DFT results

When a C atom (bonded to 3 H and C; C-C 1.54 Å) of intact adsorbed AlEt3 on (111)-oriented CoSi2 with a bare surface ending in the atomic planes Si, Co, Si (surface coverage 0.91 nm⁻²) is calculated with PBEsol ΔSCF on r2SCAN+rVV10 geometries (remark: its lab check passed, but had no case like this; at best metastable, as a reacted form is lower), the BE(C 1s) relative to the Fermi edge with single-line experimental calibration is 284.23 eV.

We ran PBEsol ΔSCF on r2SCAN+rVV10 geometries on a C atom (in CH3; bonded to 3 H, and to Hf of the surface) of reacted InMe3 (split into C2H6In (on F) and CH3 (on Hf)) on fluorinated monoclinic HfO2(-111) surface (18.3 F/nm²) (surface coverage 0.76 nm⁻²) (remark: its lab check passed, but had no case like this; the surface is metastable, as it has a lower form; other products may be lower) and found that its carbon 1s ionisation energy referred to the adsorbate-free surface's vacuum level after calibration against a single measured line is 290.09 eV.

When a C atom (in C5H13AlO; bonded to H, O and 2 C) of reacted AlMe2(OiPr) (turned into C5H13AlFO (with F from the slab, on Si)) on Si(100)-(2×1), with one F on each dimer atom (coverage 0.85 per nm²) is calculated with PBEsol ΔSCF on r2SCAN+rVV10 geometries (remark: its lab check passed, but had no case like this; other products may be lower; less sure, as electrons probably drifted into a level that the hole pulls down), the carbon 1s ionisation energy referred to the adsorbate-free surface's vacuum level after calibration against a single measured line is 292.75 eV.

We ran PBEsol ΔSCF on r2SCAN+rVV10 geometries on a C atom (in a molecule with no bond to the surface; bonded to 3 H and C; one of 3 alike) of intact adsorbed GaEt3 on CH3-terminated amorphous SiO2 (4.1 Si-CH3 nm⁻²) (surface coverage 0.69 nm⁻²) (remark: its lab check passed, but had no case like this; one small patch, and a learned potential made the glass) and found that its carbon 1s ionisation energy referred to the adsorbate-free surface's vacuum level after calibration against a single measured line is 289.13 eV.

When a C atom (bonded to 2 C and Si) of gaseous trimethoxy(phenyl)silane (SiPh(OMe)3) (isolated-molecule calculation) is calculated with RPBE ΔSCF on r2SCAN+rVV10 geometries, the EB(C 1s) (E_vac = 0, calibrated to one experimental line) is 289.52 eV and the EB(C 1s) − EB(C 1s of C bonded to 4 H in gas-phase CH4) is -1.32 eV.

When a C atom (bonded to O and 2 C; one of 4 alike) of gaseous bis(acetylacetonato)zinc (Zn(acac)2) (isolated-molecule calculation) is calculated with HSE06 ΔSCF on r2SCAN+rVV10 geometries (remark: its lab check passed, but lacked some of these elements), the EB(C 1s) (E_vac = 0, calibrated to one experimental line) is 292.63 eV and the EB(C 1s) − EB(C 1s of C bonded to 4 H in gas-phase CH4) is 1.79 eV.

When a C atom (bonded to H, 2 C and Hf; C-C 1.42 to 1.47 Å, C-Hf 2.47 Å) of intact adsorbed HfCp2Me2 on bare Mo(110) surface (surface coverage 0.89 nm⁻²) is calculated with RPBE ΔSCF on r2SCAN+rVV10 geometries (remark: its lab check passed, but had no case like this; partly dissociated, with a bond stretched by over 18%; at best metastable, as a reacted form is lower), the BE(C 1s) relative to the Fermi edge with single-line experimental calibration is 284.09 eV.

When a C atom (in C5CrO5; bonded to O and Cr; one of 4 alike) of reacted Cr(CO)6 (split into C5CrO5 (on Al and Ni) and CO (on Ni)) on bare NiAl(110) surface (surface coverage 1.08 nm⁻²) is calculated with RPBE ΔSCF on r2SCAN+rVV10 geometries (remark: its lab check passed, but had no case like this; other products may be lower), the BE(C 1s) relative to the Fermi edge with single-line experimental calibration is 285.55 eV.

We ran HSE06 ΔSCF on r2SCAN+rVV10 geometries on a C atom (in C9H24HfN3; bonded to 2 H, N and C; C-N 1.46 Å, C-C 1.52 Å) of the adsorbed product of the step Hf(NEtMe)4 → Hf(NEtMe)3* + NEtMe* on bare, unpassivated (0001) surface of the α polymorph of Al2O3 (surface coverage 0.73 nm⁻²) (remark: its lab check passed, but had no case like this; the product may have lower forms) and found that its carbon 1s ionisation energy referred to the adsorbate-free surface's vacuum level after calibration against a single measured line is 290.00 eV.

When a surface C atom (bonded to 6 W; 1.4 Å below the surface's top heavy atom; one of 12 alike) of bare WC(0001), ending in W is calculated with RPBE ΔSCF on r2SCAN+rVV10 geometries (remark: its lab check passed, but had no case like this; the slab is probably too thin, so it may be 0.4 eV off), the BE(C 1s) relative to the Fermi edge with single-line experimental calibration is 283.45 eV and the C 1s CLS relative to the substrate component is 0.65 eV.

We ran HSE06 ΔSCF on r2SCAN+rVV10 geometries on a C atom (bonded to H, 2 C and Al; one of 3 alike) of gaseous triisopropylaluminium (Al(iPr)3) (isolated-molecule calculation) (remark: its lab check passed, but lacked some of these elements) and found that its EB(C 1s) (E_vac = 0, calibrated to one experimental line) is 289.37 eV and its EB(C 1s) − EB(C 1s of C bonded to 4 H in gas-phase CH4) is -1.47 eV.

We ran PBEsol ΔSCF on r2SCAN+rVV10 geometries on a C atom (bonded to N and 2 C) of gaseous 4-methylamino-3-penten-2-one (Hacnac) (isolated-molecule calculation) and found that its EB(C 1s) (E_vac = 0, calibrated to one experimental line) is 291.78 eV and its EB(C 1s) − EB(C 1s of C bonded to 4 H in gas-phase CH4) is 0.94 eV.

When a C atom (bonded to H and 2 C; one of 5 alike) of intact adsorbed aniline on bare Cu(111) (coverage 1.14 per nm²) is calculated with r2SCAN ΔSCF on r2SCAN+rVV10 geometries (remark: its lab check passed, but had no case like this), the BE(C 1s) relative to the Fermi edge with single-line experimental calibration is 284.61 eV.

We ran RPBE ΔSCF on r2SCAN+rVV10 geometries on a C atom (in C6H16N, which has no bond to the surface; bonded to 2 H, N and C; one of 3 alike) of reacted NEt3 (turned into C6H16N (with H from the slab, with no bond to the surface)) on H_fcc/Ru(0001) at θ_H = 1 (surface coverage 0.99 nm⁻²) (remark: its lab check passed, but had no case like this; other products may be lower; the hole is probably overscreened in this small cell; a charge-transfer final state, so the main line may lie higher) and found that its BE(C 1s) relative to the Fermi edge with single-line experimental calibration is 287.67 eV.

When a C atom (in C2H5; bonded to 2 H and C, and to 3 W of the surface; one of 2 alike) of reacted AlEt3 (split into C2H5Al (on W) and 2 × C2H5 (on W)) on bare W(110) (coverage 0.88 per nm²) is calculated with r2SCAN ΔSCF on r2SCAN+rVV10 geometries (remark: its lab check passed, but had no case like this; other products may be lower), the BE(C 1s) relative to the Fermi edge with single-line experimental calibration is 284.98 eV.

We ran PBEsol ΔSCF on r2SCAN+rVV10 geometries on a C atom (in C2H6Al; bonded to 3 H and Al, and to Rh of the surface) of reacted AlHMe2 (split into C2H6Al (on Rh) and H (on Rh)) on bare Rh(111) surface (surface coverage 1.01 nm⁻²) (remark: its lab check passed, but had no case like this; other products may be lower) and found that its BE(C 1s) relative to the Fermi edge with single-line experimental calibration is 283.51 eV.

When a C atom (bonded to 3 H and In; one of 3 alike) of intact adsorbed InMe3 on β-Si3N4(0001) (6.0 NH2/nm², 6.0 NH/nm²) (surface coverage 0.67 nm⁻²) is calculated with r2SCAN ΔSCF on r2SCAN+rVV10 geometries (remark: its lab check passed, but had no case like this), the carbon 1s ionisation energy referred to the adsorbate-free surface's vacuum level after calibration against a single measured line is 287.17 eV.

When an added C atom (bonded to 1 N at 1.34 Å, 2 Ti at 1.94 to 2.11 Å and 1 Zr at 2.38 Å; 0.8 Å outside the electrode's outer plane) at C on O's site (0.8 Å outside the electrode's outer plane) in a stack of monoclinic ZrO2(010) between TiN(001) electrodes with 5.5 more O per nm² is calculated with LAK ΔSCF on r2SCAN geometries (remark: atoms' shifts narrowly missed their lab check; one small model of the interface; includes a wider rearrangement of the stack; atoms move off their sites; the oxide's binding energies are probably too high), the C 1s XPS peak position in binding energy (EF = 0, calibrated to one measured peak) is 282.43 eV.

When a C atom (in C5MoO5; bonded to O, and to O and Ir of the surface) of reacted Mo(CO)6 (split into C5MoO5 (on Ir and O) and CO (on Ir)) on O-covered Ir(111) (0.25 ML, fcc sites, 2×2) (surface coverage 0.98 nm⁻²) is calculated with r2SCAN ΔSCF on r2SCAN+rVV10 geometries (remark: its lab check passed, but had no case like this; other products may be lower), the BE(C 1s) relative to the Fermi edge with single-line experimental calibration is 286.72 eV.

When a C atom (bonded to 3 H and C) of intact adsorbed EtSH on bare a-InGaZnO4 surface (surface coverage 0.86 nm⁻²) is calculated with HSE06 ΔSCF on r2SCAN+rVV10 geometries (remark: its lab check passed, but had no case like this; one small patch, and a learned potential made the glass; at best metastable, as a reacted form is lower), the carbon 1s ionisation energy referred to the adsorbate-free surface's vacuum level after calibration against a single measured line is 290.59 eV.

When a C atom (bonded to 3 H and C; one of 2 alike) of gaseous isopropoxodimethylindium (InMe2(OiPr)) (isolated molecule) is calculated with r2SCAN ΔSCF on r2SCAN+rVV10 geometries (remark: its lab check passed, but lacked some of these elements), the EB(C 1s) (E_vac = 0, calibrated to one experimental line) is 289.88 eV, the EB(C 1s) − EB(C 1s of C bonded to 4 H in gas-phase CH4) is -0.96 eV, the C 1s XPS shift due to initial-state effects, relative to C with 4 bonded H neighbors in CH4 vapor is -0.24 eV and the final-state contribution to the C 1s core-level shift relative to C bonded to 4 H in gas-phase CH4 is -0.72 eV.

We ran HSE06 ΔSCF on r2SCAN+rVV10 geometries on a C atom (in C4H12NSi; bonded to 3 H and Si; one of 2 alike) of reacted SiMe2(NMe2)2 (split into C4H12NSi (on Ge and Si) and C2H6N (on Si)) on clean Si0.5Ge0.5(100)-p(2×2) with buckled dimers (surface coverage 0.82 nm⁻²) (remark: its lab check passed, but had no case like this; one random arrangement of the alloy; other products may be lower) and found that its carbon 1s ionisation energy referred to the adsorbate-free surface's vacuum level after calibration against a single measured line is 289.71 eV.

We ran r2SCAN ΔSCF on r2SCAN+rVV10 geometries on a C atom (in CH3O2S; bonded to 3 H and S) of reacted MeSO3H (split into CH3O2S (on Co) and OH (on Co)) on bare Co(0001) surface (surface coverage 1.19 nm⁻²) (remark: its lab check passed, but had no case like this; other products may be lower) and found that its BE(C 1s) relative to the Fermi edge with single-line experimental calibration is 285.19 eV.

We ran RPBE ΔSCF on r2SCAN+rVV10 geometries on a C atom (bonded to 3 H and N; one of 2 alike) of gaseous dimethylamine (HNMe2) (isolated molecule) and found that its EB(C 1s) (E_vac = 0, calibrated to one experimental line) is 291.35 eV and its EB(C 1s) − EB(C 1s of C bonded to 4 H in gas-phase CH4) is 0.51 eV.

When a C atom (bonded to 2 H, N and C; one of 2 alike) of gaseous bis(1-dimethylamino-2-methyl-2-propoxo)tin (Sn(dmamp)2) (isolated-molecule calculation) is calculated with HSE06 ΔSCF on r2SCAN+rVV10 geometries, the EB(C 1s) (E_vac = 0, calibrated to one experimental line) is 290.75 eV and the EB(C 1s) − EB(C 1s of C bonded to 4 H in gas-phase CH4) is -0.09 eV.

We ran RPBE ΔSCF on r2SCAN+rVV10 geometries on a C atom (bonded to O and 3 C; one of 4 alike) of gaseous tetrakis(tert-butoxo)hafnium (Hf(OtBu)4) (isolated-molecule calculation) (remark: its lab check passed, but lacked some of these elements) and found that its EB(C 1s) (E_vac = 0, calibrated to one experimental line) is 291.65 eV and its EB(C 1s) − EB(C 1s of C bonded to 4 H in gas-phase CH4) is 0.81 eV.

When a C atom (bonded to H, 2 C and Zr; C-C 1.41 to 1.42 Å, C-Zr 2.56 Å; one of 4 alike) of gaseous methoxo(methyl)bis(methylcyclopentadienyl)zirconium (Zr(MeCp)2Me(OMe)) (isolated-molecule calculation) is calculated with PBEsol ΔSCF on r2SCAN+rVV10 geometries (remark: its lab check passed, but lacked some of these elements), the EB(C 1s) (E_vac = 0, calibrated to one experimental line) is 289.84 eV and the EB(C 1s) − EB(C 1s of C bonded to 4 H in gas-phase CH4) is -1.00 eV.

When a C atom (bonded to 3 H and N; the higher in binding energy of 2 such; one of 2 alike) of gaseous bis(1-dimethylamino-2-methyl-2-propoxo)germanium (Ge(dmamp)2) (isolated-molecule calculation) is calculated with HSE06 ΔSCF on r2SCAN+rVV10 geometries, the EB(C 1s) (E_vac = 0, calibrated to one experimental line) is 291.15 eV and the EB(C 1s) − EB(C 1s of C bonded to 4 H in gas-phase CH4) is 0.31 eV.

We ran RPBE ΔSCF on r2SCAN+rVV10 geometries on a C atom (bonded to 3 H and C; one of 3 alike) of intact adsorbed (2,4-dimethylpentadienyl)(ethylcyclopentadienyl)ruthenium on bare RuAl(110) surface (surface coverage 1.00 nm⁻²) (remark: its lab check passed, but had no case like this; partly dissociated, with a bond stretched by over 18%) and found that its BE(C 1s) relative to the Fermi edge with single-line experimental calibration is 284.95 eV.

When a C atom (in C6H15NSi; bonded to H, N and 2 C; one of 2 alike) of reacted SiH3(NiPr2) (split into C6H16NSi (on N and Ta) and H (on Ta)) on adsorbate-free cubic-phase TaN(100) with structural distortion (surface coverage 0.65 nm⁻²) is calculated with PBEsol ΔSCF on r2SCAN+rVV10 geometries (remark: its lab check passed, but had no case like this; the thin slab distorts; the surface is metastable, as it has a lower form; the slab is probably too thin, so it may be 0.4 eV off; other products may be lower), the BE(C 1s) relative to the Fermi edge with single-line experimental calibration is 286.29 eV.